DFT results

According to r2SCAN molecular dynamics, one impact of a neutral 25 eV Kr atom on F-modified Si(100) (13.5 F nm⁻² added to the bare p(2×2) buckled-dimer reconstruction) (θi = 0°, b = 0.72 Å from F at +1.0 Å and 1.81 Å from Si at −0.2 Å relative to the top, T_slab = 0 K, at max force on the projectile) (remark: one trajectory, not a mean) has a force experienced by the projectile of 18.5 eV/Å, a projectile–F nearest-neighbor distance of 1.78 Å and a projectile depth d below the host's uppermost atom (d < 0 above it) of -2.21 Å. At the r2SCAN molecular dynamics level, one impact of a neutral 25 eV Ar atom on β-Si3N4(0001) with 6.0 NH2/nm² and 6.0 NH/nm² after substituting Cl for 6.0 NH2/nm² (perpendicular incidence, target point 0.1 Å from the highest Si, line 1.00 Å from Cl lying 1.7 Å above the top and 0.10 Å from Si lying 0.1 Å below the top, substrate at 0 K, snapshot at the projectile's force maximum) (remark: one trajectory, not a mean) shows a force experienced by the projectile of 25.6 eV/Å, a projectile–Cl nearest-neighbor distance of 1.79 Å, a projectile depth d below the host's uppermost atom (d < 0 above it) of -2.90 Å and a projectile kinetic energy of 12.19 eV.